First-principles data

Within GGA-PBEsol, Sc4RhCo2Hg (R-3m) (+2.4% biaxial strain in the (0001) plane) is found to have a strain normal to the (0001) plane of -2.253 %.
Within r²SCAN, Cu2ScYO4 (P-3m1) (-2.4% equibiaxial strain in (0001)) is found to have a strain normal to the (0001) plane of 1.444 %.
Sr6Pt2Au (P-31m) (-2.4% biaxial strain in the (0001) plane) was studied in r²SCAN, where its strain normal to the (0001) plane equals 2.136 %.
Within r²SCAN, ordered Cu5Al0.5In0.5 (P-62m) (-2% equibiaxial strain in (0001)) is found to have a strain normal to the (0001) plane of 1.264 %.
Within r2SCAN+rVV10, VWTa2Te8 (P3m1) (-0.8% equibiaxial strain in (0001)) is found to have a strain normal to the (0001) plane of 0.347 %.
Al3Zr2Hf2 (P6/mmm) (+2% equibiaxial strain in (0001)) was studied in r²SCAN, where its strain normal to the (0001) plane equals -1.056 %.
InGaP2 (P3m1) (-1.5% biaxial strain in the (0001) plane) was studied in r²SCAN, where its strain normal to the (0001) plane equals 0.653 %.
Within GGA-PBEsol, WCrSi4C6 (P3m1) (+0.8% biaxial strain in the (0001) plane) is found to have a strain normal to the (0001) plane of -0.359 %.
Within r²SCAN, SrBiFeNbO6 (R3) (-2.25% biaxial strain in the (0001) plane) is found to have a strain normal to the (0001) plane of 1.827 %.
Within HSE, MoLiRbO4 (P31c) (+0.5% equibiaxial strain in (0001)) is found to have a strain normal to the (0001) plane of -0.251 %.
ordered Ta0.5Nb0.5Ir3 (P-6m2) (+1.5% equibiaxial strain in (0001)) was studied in r²SCAN, where its strain normal to the (0001) plane equals -0.828 %.
Within r²SCAN, MoV3Nb2 (R-3m) (-1% equibiaxial strain in (0001)) is found to have a strain normal to the (0001) plane of 1.049 %.
In2CuNi2 (P-3m1) (+3% equibiaxial strain in (0001)) was studied in r²SCAN, where its strain normal to the (0001) plane equals -1.961 %.
Within r²SCAN, Sn2Ni3Co (P-3m1) (-1.2% equibiaxial strain in (0001)) is found to have a strain normal to the (0001) plane of 0.650 %.
ZnHg3S2Te2 (P3m1) (+2.4% equibiaxial strain in (0001)) was studied in r²SCAN, where its strain normal to the (0001) plane equals -1.693 %.
Within HSE06+D3, Al2Cd2Se3Te2 (P-3m1) (+1.5% equibiaxial strain in (0001)) is found to have a strain normal to the (0001) plane of -1.039 %.